compound	symmetry	case	method	result
monoclinic La₄PSb₂Te	P2/m	-	r2SCAN+rVV10	colour CIELAB (L*) 65; colour CIELAB (a*) -2; colour CIELAB (b*) -2; colour CIELAB (C*) 3
rocksalt BrCs	-	-	r2SCAN+rVV10	nearest neighbours (Cs–Br) 3.61 Å
rhombohedral F₁₂MgRh₃Tl₂	R3̄m	-	DFT (r2SCAN)	mean spins with what they induce (Rh) 0.33 μB
monoclinic AuPd₆SbSr₂	C2/m	-	DFT (r2SCAN)	volume 21.9 Å³ per atom
cubic Br₆H₈N₂Se	Fm3̄m	-	r2SCAN+rVV10 shifted to the HSE06 gap	refractive index at long wavelengths 2.38; electronic permittivity 5.65; refractive index at 589 nm 2.73; onset of direct absorption at 1 per μm 2.59 eV; theoretical onset above band gap 0.35 eV; onset of direct absorption at 10 per μm 2.64 eV
monoclinic CaIrO₆Sr₂	P2₁/c	-	DFT (r2SCAN)	gap slope with pressure -8.2 meV/GPa; theoretical gap slope with log volume 1.02 eV; theoretical least direct gap slope with log volume 0.88 eV; log moment slope with log volume 0.12; hydrostatic bulk modulus 125 GPa
Pd3Au2Zn	Cmmm	-	DFT (r2SCAN)	nearest neighbours (Pd–Zn) 2.63 Å; nearest neighbours (Pd–Au) 2.70 Å
rhombohedral La₂Mg₂Zn₁₅	R3̄m	-	DFT (r2SCAN)	plasma frequency 3.86 eV; rms Fermi velocity 6.37 ×10⁵ m/s; resistivity times mean free path 22.2 ×10⁻¹⁶ Ω m²; lowest plasma frequency 3.76 eV; highest plasma frequency 4.05 eV; resistivity times mean free path along best axis 21.4 ×10⁻¹⁶ Ω m²
chalcopyrite GaAlAs2	I-42d	-	hybrid DFT (HSE06)	theoretical band gap 2.08 eV
tetragonal AgCoZn₂	P4/mmm	-	DFT (r2SCAN)	volume 13.7 Å³ per atom
tetragonal ordered LiIn₀.₅Al₀.₅Te₂	I4̄	-	r2SCAN+rVV10	nearest neighbours (Al–Te) 2.62 Å; nearest neighbours (Li–Te) 2.73 Å; nearest neighbours (In–Te) 2.80 Å
tetragonal Bi₄Ca₂Sn	I4/mmm	Mössbauer signal from 119Sn nuclei	r2SCAN+rVV10	isomer shift against CaSnO3 or SnO2 (Sn) 2.81 mm/s; quadrupole splitting (Sn) -0.86 mm/s; field gradient Vzz (Sn) 10.4 ×10²¹ V/m²; field gradient's asymmetry (Sn) 0.00
orthorhombic AsNbNi	Pnma	-	DFT (r2SCAN)	colour CIELAB (L*) 76; colour CIELAB (a*) 2; colour CIELAB (b*) 0.00; colour CIELAB (C*) 2
triclinic GaO₃PSe	P1	-	hybrid DFT (HSE06)	theoretical least direct gap 4.36 eV; theoretical band gap with spin-orbit coupling 4.29 eV
Ba3CaLa2Cu6O13	Cm	-	DFT (r2SCAN)	electron density of states mass 1.6 m_e; effective density of conduction states at 300 K 4.9e+19 per cm³; distance to the next conduction band of its spin 0.11 eV; hole mass 1.3 m_e; hole density of states mass 2.1 m_e; effective density of valence states at 300 K 7.8e+19 per cm³
Ba6O5F	C2/m	-	DFT (r2SCAN)	plasma frequency 2.87 eV; rms Fermi velocity 6.01 ×10⁵ m/s; resistivity times mean free path 36.6 ×10⁻¹⁶ Ω m²; lowest plasma frequency 2.69 eV; highest plasma frequency 3.07 eV; resistivity times mean free path along best axis 32.6 ×10⁻¹⁶ Ω m²